First-principles data

Compound & Space group & System & Theory & Remark & Result \\
\hline
Ca$_{2}$FH$_{3}$ & Pmc2$_{1}$, #26 & - & DFT (PBEsol) & doubtful & hole effective mass m$_{h}$* harmonically averaged over directions 2.378 m_e \\
Mo3S3SeTe2 & Cm & sheet, 1 layer & vdW-DF3-opt1 & - & hole effective mass m$_{h}$* harmonically averaged over directions 0.942 m_e \\
AuCoS$_{2}$ & R$\bar{3}$m, #166 & - & LDA+U & doubtful: the gap is so narrow that the bands may be inverted & hole effective mass m$_{h}$* harmonically averaged over directions 0.677 m_e \\
HgP2 & Pna21 & - & r2SCAN+D3(BJ)+SOC & - & hole effective mass m$_{h}$* harmonically averaged over directions 0.439 m_e \\
ordered SnS$_{1.5}$Se$_{0.5}$ & P$\bar{1}$, #2 & two-dimensional (2D) nanosheet, 2 layers & PBEsol+D3(BJ) & doubtful & hole effective mass m$_{h}$* harmonically averaged over directions 0.461 m_e \\
Cl$_{6}$InTl & C2, #5 & - & vdW-DF-C09 & doubtful & hole effective mass m$_{h}$* harmonically averaged over directions 2.224 m_e \\
Bi$_{2}$S$_{2}$Se & Immm, #71 & - & r2SCAN meta-GGA & - & hole effective mass m$_{h}$* harmonically averaged over directions 0.255 m_e; shear modulus (VRH average) 11.67 GPa; Young's modulus E in the Hill approximation 32.06 GPa; polycrystalline Poisson's ratio ν (Hill average) 0.373; longitudinal sound velocity v$_{l}$ (polycrystalline) 3.057 km s⁻¹; transverse elastic wave velocity in the polycrystal 1.374 km s⁻¹ \\
I$_{2}$La$_{2}$Pb & P$\bar{3}$m1, #164 & two-dimensional (2D) nanosheet, 2 layers & rVV10 & doubtful: the gap is so narrow that the bands may be inverted & hole effective mass m$_{h}$* harmonically averaged over directions 0.485 m_e \\
PbSSeSn & Cm, #8 & - & r2SCAN meta-GGA & - & hole effective mass m$_{h}$* harmonically averaged over directions 0.432 m_e \\
Cs$_{2}$H$_{5}$N & Cm, #8 & - & r2SCAN meta-GGA & - & hole effective mass m$_{h}$* harmonically averaged over directions 1.284 m_e; shear modulus (VRH average) 3.51 GPa; Young's modulus E in the Hill approximation 9.35 GPa; polycrystalline Poisson's ratio ν (Hill average) 0.331; longitudinal sound velocity v$_{l}$ (polycrystalline) 2.204 km s⁻¹; transverse elastic wave velocity in the polycrystal 1.107 km s⁻¹ \\
RbAlS2 & Ama2 & - & DFT (PBEsol) & doubtful & hole effective mass m$_{h}$* harmonically averaged over directions 2.247 m_e \\
AlCl3 & R-3 & atomically thin sheet, thickness 1 layer & HSE06+D3 & doubtful & hole effective mass m$_{h}$* harmonically averaged over directions 1.934 m_e \\
O$_{6}$Sn$_{2}$V & C2/m, #12 & - & r2SCAN meta-GGA & - & hole effective mass m$_{h}$* harmonically averaged over directions 2.232 m_e; shear modulus (VRH average) 63.15 GPa; Young's modulus E in the Hill approximation 166.2 GPa; highest spin moment of any atom 0.881 Bohr magnetons; energy of mixing ΔE$_{mix}$ (reference states: SnO$_{2}$ and VO$_{2}$, both in space group C2/m) 37.21 meV atom⁻¹; polycrystalline Poisson's ratio ν (Hill average) 0.316 \\
Cd$_{2}$HgTe$_{6}$Zn$_{3}$ & Cm, #8 & - & r2SCAN meta-GGA & - & hole effective mass m$_{h}$* harmonically averaged over directions 0.224 m_e \\
ordered In$_{0.2}$Ga$_{0.2}$Al$_{0.6}$P & Imm2, #44 & - & r2SCAN+D4 & - & hole effective mass m$_{h}$* harmonically averaged over directions 0.323 m_e \\
ZrSe$_{2}$ (zirconium(IV) selenide) & R$\bar{3}$m, #166 & two-dimensional (2D) nanosheet, 1 layer & r2SCAN+D3(BJ) & - & hole effective mass m$_{h}$* harmonically averaged over directions 0.201 m_e \\
GaMg$_{2}$N$_{4}$Sb & Pmc2$_{1}$, #26 & - & optB88-vdW & doubtful & hole effective mass m$_{h}$* harmonically averaged over directions 1.458 m_e \\
S$_{3}$SbSc & P2$_{1}$/m, #11 & - & DFT-LDA & - & hole effective mass m$_{h}$* harmonically averaged over directions 0.606 m_e \\
AlAsCaO & P6$_{3}$mc, #186 & - & r2SCAN+D3(BJ) & - & hole effective mass m$_{h}$* harmonically averaged over directions 0.346 m_e \\
ordered In$_{0.25}$Ga$_{0.75}$Te$_{0.5}$Se$_{0.5}$ & Cm, #8 & two-dimensional (2D) nanosheet, 1 layer & r2SCAN+D3(BJ) & - & hole effective mass m$_{h}$* harmonically averaged over directions 0.219 m_e \\
AtCaF & P4/nmm, #129 & - & r2SCAN+D4 & - & hole effective mass m$_{h}$* harmonically averaged over directions 0.672 m_e \\
Mg$_{6}$SSe$_{2}$Te$_{3}$ & P31m, #157 & - & r2SCAN meta-GGA & doubtful & hole effective mass m$_{h}$* harmonically averaged over directions 0.521 m_e \\
ordered In$_{0.5}$Al$_{0.25}$Ga$_{0.25}$S$_{0.25}$Se$_{0.75}$ & Pm, #6 & - & rev-vdW-DF2 & - & hole effective mass m$_{h}$* harmonically averaged over directions 0.256 m_e; shear modulus (VRH average) 16.19 GPa; Young's modulus E in the Hill approximation 40.56 GPa; maximum zone-centre phonon frequency ω$_{max}$ of the modelled cell 369.1 cm^-1; energy of mixing ΔE$_{mix}$ (reference states: In$_{2}$Ga$_{2}$SSe$_{3}$ and In$_{2}$Al$_{2}$SSe$_{3}$, both in space group Pm) -6.115 meV atom⁻¹; polycrystalline Poisson's ratio ν (Hill average) 0.253 \\
ordered WS$_{1.5}$Te$_{0.5}$ & C2/m, #12 & two-dimensional (2D) nanosheet, 2 layers & rVV10 & - & hole effective mass m$_{h}$* harmonically averaged over directions 0.718 m_e \\